Relaxed structures from a DFT study of W substituting for Ru at the Σ9 (221)[1-10] symmetric tilt grain boundary in CsCl-type RuAl

They can include metastable forms and reference structures, such as a clean host or a free molecule. Learned potentials proposed many of the starting structures, and made any amorphous part.

A bicrystal and its third vector (Al72Ru71W), relaxed in r2SCAN:
144
Lattice="6.328 6.328 0.0071 -6.328 6.328 0.007 0.0001 0.0272 24.4497" pbc="T T T"
Al 0 2.817 0.04
Ru -4.21 7.877 1.274
Ru 0 7.876 1.26
Ru 4.21 7.877 1.267
Al -2.107 6.267 1.66
Al 2.107 6.267 1.668
Al 0 12.601 1.669
Ru -4.217 4.908 2.182
Ru 0 4.908 2.174
Ru 4.217 4.908 2.189
Al -2.104 3.624 2.646
Al 0 9.956 2.637
Al 2.104 3.624 2.653
Ru 0 2.112 2.934
Ru -2.114 8.447 2.938
Ru 2.115 8.447 2.931
Al -4.221 7.012 3.692
Al 0 7.014 3.67
Al 4.221 7.012 3.685
Ru -2.107 5.639 4.155
Ru 2.107 5.639 4.162
Ru 0 11.964 4.162
Al 0 4.177 4.627
Al -2.113 10.523 4.657
Al 2.114 10.523 4.65
Ru -2.109 2.82 5.087
Ru 2.109 2.82 5.094
Ru 0 9.153 5.072
Al 0 1.439 5.572
Al -2.111 7.776 5.559
Al 2.111 7.776 5.552
Ru -4.221 6.325 6.11
Ru 0 6.309 6.08
Ru 4.221 6.325 6.103
Al -2.112 4.886 6.657
Al 2.112 4.886 6.664
Al 0 11.207 6.652
Ru 0 3.517 7.121
Ru -2.1 9.845 7.159
Ru 2.1 9.845 7.153
Al 0 8.423 7.477
Al -2.093 2.127 7.563
Al 2.094 2.127 7.57
Ru 0 0.635 8.087
Ru -2.091 7.038 8.058
Ru 2.091 7.038 8.051
Al -4.155 5.668 8.508
Al 0 5.677 8.518
Al 4.155 5.667 8.515
Ru -2.077 4.24 9.283
Ru 2.077 4.24 9.29
Al 0 2.712 9.543
Al -2.282 9.004 9.57
Al 2.283 9.004 9.563
W 0 10.415 9.59
Ru -4.249 7.711 10.047
Ru 4.25 7.711 10.04
Ru 0 7.945 9.982
Al -2.101 6.409 10.546
Al 2.101 6.409 10.539
Al 0 0.171 10.645
Ru -4.329 4.773 10.9
Ru 0.001 4.804 10.95
Ru 4.329 4.773 10.907
Ru 0 2.169 12.228
Al 0 6.97 12.186
Al 4.206 6.974 12.245
Ru -2.099 8.478 12.206
Ru 2.1 8.478 12.199
Al -2.117 3.539 12.274
Al 2.117 3.539 12.284
Al -4.206 6.974 12.252
Al 0 9.883 12.621
Ru 0 4.833 13.489
Ru -4.189 4.852 13.477
Ru 4.19 4.852 13.484
Al 0 0.094 13.904
Al -2.102 6.442 13.908
Al 2.103 6.442 13.902
Ru -4.21 7.814 14.428
Ru 0 7.793 14.393
Ru 4.211 7.814 14.421
Al 0.001 2.754 14.876
Al -2.094 9.107 14.884
Al 2.095 9.107 14.877
Ru -2.097 4.266 15.173
Ru 2.098 4.267 15.181
Ru 0 10.605 15.249
Al -4.214 5.699 15.898
Al 0 5.705 15.911
Al 4.215 5.699 15.905
Ru 0.001 0.75 16.395
Ru -2.108 7.084 16.403
Ru 2.109 7.084 16.396
Al -2.11 2.194 16.87
Al 2.11 2.194 16.877
Al 0 8.52 16.868
Ru 0 3.569 17.322
Ru -2.111 9.896 17.338
Ru 2.112 9.896 17.331
Al -2.109 4.941 17.78
Al 2.11 4.941 17.787
Al 0 11.271 17.806
Ru -4.215 6.386 18.346
Ru 0 6.389 18.342
Ru 4.216 6.386 18.339
Al 0 1.501 18.889
Al -2.109 7.833 18.901
Al 2.11 7.833 18.894
Ru -2.106 2.874 19.351
Ru 2.107 2.874 19.358
Ru 0 9.2 19.359
Al -4.218 4.25 19.799
Al 4.219 4.249 19.806
Al 0 4.252 19.796
Ru -2.109 5.693 20.275
Ru 2.11 5.693 20.282
Ru 0 12.021 20.29
Al -4.217 7.066 20.773
Al 0 7.066 20.768
Al 4.218 7.066 20.766
Ru 0 2.175 21.512
Ru -2.11 8.498 21.515
Ru 2.111 8.498 21.508
Al -2.113 3.681 21.792
Al 2.114 3.681 21.799
Al 0 10.004 21.8
Ru 0 4.962 22.248
Ru -4.219 4.964 22.254
Ru 4.22 4.964 22.261
Al -2.11 6.326 22.772
Al 2.111 6.326 22.779
Al 0 12.651 22.785
Ru -4.225 7.933 23.191
Ru 0 7.928 23.184
Ru 4.226 7.933 23.184
Ru -2.11 4.238 24.441
Ru 2.11 4.238 24.448
Al 0 5.747 24.436
Al -4.217 5.751 24.443
Al -2.107 9.174 24.433
Al 2.108 9.174 24.426
Ru 0 10.571 24.449
Al 4.217 5.751 24.45
